[PBE+D3(BJ)] In2GaSb2As in Cm: theoretical band gap = 0.0 eV